DFT results

LDA+SOC run on wurtzite SiGe in P63mc (remark: doubtful: the gap is so narrow that the bands may be inverted) finished: electron band mass = 0.27 mₑ
DFT-PBEsol run on MgCdAg2 in P4/mmm (remark: doubtful: the cell and its end members may not have kept one structure) finished: energy of mixing ΔE_mix (reference states: MgAg and CdAg, both in space group Pm-3m) = -12.94 meV per atom
DFT-r2SCAN run on fluorite CdF2 in Fm-3m, +2.4% biaxial strain in the (001) plane finished: ρ = 6.149 g cm⁻³, ⟨dNN⟩ = 2.364 Å, shortest F nearest-neighbour distance = 2.364 Å, longest center-to-vertex distance in the F coordination polyhedron = 2.364 Å, out-of-plane strain ε⊥ for the (001) orientation = -1.790 % [measured: unstrained CdF2 (Fm-3m): density = 6.33 g/cm³ (298 K)]
DFT-PBEsol run on Cu2InAlO4 in R-3m finished: lowest Γ-point phonon frequency excluding acoustic modes (imaginary reported as negative) = 48.59 cm-1
DFT-PBEsol run on rutile GeO2, +1.5% biaxial strain parallel to (001) finished: lattice constant a = 4.488 Å, c-axis length = 2.858 Å, ρ = 6.037 g cm⁻³, ⟨dNN⟩ = 1.880 Å, shortest Ge nearest-neighbour distance = 1.880 Å, longest center-to-vertex distance in the Ge coordination polyhedron = 1.952 Å [measured: unstrained GeO2 (rutile, P42/mnm): a = 4.394, c = 2.852 Å; unstrained GeO2 (tetragonal, P42/mnm): density = 6.239 g/cm³ (298 K)]
DFT (LDA) run on NaSbF6 in Fm-3m, +3% axial strain in the [111] direction finished: calculated smallest valence-to-conduction band gap at the same k-point = 4.574 eV
DFT (LDA) run on Ag3Pd in Pm-3m finished: formation energy from the elements = -0.05 eV per atom
DFT-PBEsol run on Fe in Fm-3m (remark: doubtful) finished: near-Fermi-level density of states (DOS, window half-width ≈ 0.2 eV) = 1.631 states/eV per atom, mean Fermi velocity ⟨vF⟩ = 3.747 10⁵ m/s, G_VRH = 189.4 GPa, Young's modulus (Voigt–Reuss–Hill average) = 474.6 GPa, C11 = 471.9 GPa, C12 = 243.6 GPa [measured: Fe (Im-3m): Young's modulus = 210 GPa (welded); Fe (α, bcc, Im-3m): shear modulus = 84 GPa]